First-principles data

Compound, Symmetry, Case, Method, Remark, Result
NaBaAgGeS4, "I-4, tetragonal", -, PBEsol, -, hole conductivity effective mass (directional harmonic mean) 1.344 mₑ; GH 15.83 GPa; VRH-averaged elastic modulus E 42.33 GPa; elastic constant C11 79.31 GPa; elastic constant C12 38.57 GPa
LiZnCdGaSe4, "I-4, tetragonal", -, mTASK, -, hole conductivity effective mass (directional harmonic mean) 0.471 mₑ
Ca5MnSe6, "C2/m, monoclinic", -, r2SCAN, doubtful, hole conductivity effective mass (directional harmonic mean) 1.196 mₑ
C10H6Tl2F4N4, C2/m, at 4 GPa, LDA, doubtful, hole conductivity effective mass (directional harmonic mean) 2.028 mₑ
AlSnTe3, "P-31m, trigonal", -, rMS-RPBEl, -, hole conductivity effective mass (directional harmonic mean) 0.523 mₑ
Sr2NH, "Fd-3m, cubic", -, vdW-DF-cx, -, hole conductivity effective mass (directional harmonic mean) 4.342 mₑ
C7H5BrO2, "P21, monoclinic", -, r2SCAN+D3(BJ), doubtful, hole conductivity effective mass (directional harmonic mean) 2.445 mₑ
C7H5NO5, "P-1, triclinic", under biaxial strain of -0.8% in the (100) plane, rVV10, -, hole conductivity effective mass (directional harmonic mean) 3.091 mₑ; strain energy Es 0.106 meV/atom; average in-plane stress (σxx + σyy)/2 (tensile > 0) -0.186 GPa
CaGa2SiO6, Cc, -, PBEsol, doubtful, hole conductivity effective mass (directional harmonic mean) 5.980 mₑ
Ba2Sc2O5, "P4/mmm, tetragonal", -, mBEEF, -, hole conductivity effective mass (directional harmonic mean) 1.276 mₑ
Sr3Ga3Ge2TaO14, P321, "+3% biaxial strain in the (0001) plane, other dimensions held", TM, doubtful, hole conductivity effective mass (directional harmonic mean) 3.260 mₑ
Xe, "Fm-3m, cubic", -, HSEsol, doubtful: the result may owe much to the strain of another method's geometry, hole conductivity effective mass (directional harmonic mean) 1.981 mₑ
SrMgO4, "C2, monoclinic", "+1.5% (100) biaxial strain, out-of-plane dimension fixed", WC, -, hole conductivity effective mass (directional harmonic mean) 1.892 mₑ
Cs6TaNbSe8, P-43m, -, HLE17, -, hole conductivity effective mass (directional harmonic mean) 2.347 mₑ
Pb5S2SeTe2, I4mm, -, r2SCAN, -, hole conductivity effective mass (directional harmonic mean) 0.246 mₑ
C3H6N10O3, "P1, triclinic", at 2 GPa, mBEEF, -, hole conductivity effective mass (directional harmonic mean) 1.926 mₑ